SevenNet-0 (machine-learned potential) predicts that LaZnAl (space group Imm2) (+1% biaxial strain in the (001) plane) has a lowest optical phonon at the zone centre (negative if imaginary) of 45.48 cm⁻¹.